Y3RuGe3 [C2/m] | r2SCAN meta-GGA | L* value: 71 | a* value: 0.00 | CIELAB yellow-blue coordinate b*: -3 | CIE 1976 a,b chroma: 3
KTl2TaS4 [Pmn21] | r2SCAN+rVV10 | computed smallest same-k valence-to-conduction gap with SOC: 2.23 eV
PtAuF6 [C2/c] | r2SCAN meta-GGA | net magnetic moment μ: 0.12 Bohr magnetons per atom
Nb2VSe4 [C2/m] | r2SCAN meta-GGA | zz component of the Nb electric-field-gradient tensor in its principal axis system: -2.22 ×10²¹ V/m² | EFG asymmetry (Nb): 0.35 | modulus of the niobium nuclear quadrupole coupling e²Qq/h: 17.2 MHz | highest NQR transition frequency for Nb: 2.83 MHz | zz component of the V electric-field-gradient tensor in its principal axis system: 0.49 ×10²¹ V/m² | EFG asymmetry (V): 0.84
RbYP4O12 [P21/c] | r2SCAN meta-GGA | average QTAIM charge of Rb: 0.91 e | average QTAIM charge of Y: 2.41 e | average QTAIM charge of P: 3.87 e | average QTAIM charge of O: -1.57 e
HfNbB2 [Amm2] | r2SCAN meta-GGA | number of electrons in occupied 5d states per Hf atom: 3.0 | DOS-weighted average of E − E_F over occupied Hf 5d states: -2.50 eV | number of electrons in occupied 4d states per Nb atom: 4.1 | DOS-weighted average of E − E_F over occupied Nb 4d states: -2.39 eV | number of electrons in occupied 2p states per B atom: 2.5 | DOS-weighted average of E − E_F over occupied B 2p states: -3.67 eV
LaNiAuGe2 [I-4m2] | r2SCAN meta-GGA | ε_2^inter(3 eV): 10 | ε_2^inter(5 eV): 9.7
Ta3Cu2N [P4132] | r2SCAN meta-GGA | bulk modulus B: 237 GPa
Er2Nb3Ge4 [Pnma] | r2SCAN meta-GGA | average QTAIM charge of Er: 1.49 e | average QTAIM charge of Nb: 0.77 e | average QTAIM charge of Ge: -1.32 e
EuSn2Br6 [R-3m] | r2SCAN+rVV10 | number of electrons in occupied 4p states per Br atom: 5.3 | DOS-weighted average of E − E_F over occupied Br 4p states: -4.55 eV
Pd3AuBi6Sb2 [R-3] | r2SCAN+rVV10 (remark: metallic, and in good metals electrons carry most of the heat) | Pugh's ductility index (B/G): 3.70 | longitudinal speed of sound: 3.24 km/s | speed of sound (transverse waves): 1.44 km/s | average speed of sound: 1.63 km/s | T_Debye: 165 K | minimal lattice thermal conductivity (k_min): 0.40 W/m·K
KCrCl2F [P4/mmm] | r2SCAN+U | minimum Cr–F interatomic distance: 1.96 angstrom | minimum Cr–Cl interatomic distance: 2.58 angstrom | minimum K–Cl interatomic distance: 3.25 angstrom
brannerite-type ZnV2O6 [C2/m] | r2SCAN meta-GGA | average QTAIM charge of Zn: 1.46 e | average QTAIM charge of V: 2.32 e | average QTAIM charge of O: -1.02 e
Ca2AuAl7 [P-4m2] | r2SCAN meta-GGA | number of electrons in occupied 5d states per Au atom: 9.6 | DOS-weighted average of E − E_F over occupied Au 5d states: -5.47 eV | number of electrons in occupied 3p states per Al atom: 2.5 | DOS-weighted average of E − E_F over occupied Al 3p states: -3.22 eV
RbMnFeCl5 [C2/c] | r2SCAN+U+rVV10 | average volume per atom: 26.7 Å³/atom
Fr2NaPbF6 [Fm-3m] | r2SCAN meta-GGA | formation energy: -2.69 eV atom⁻¹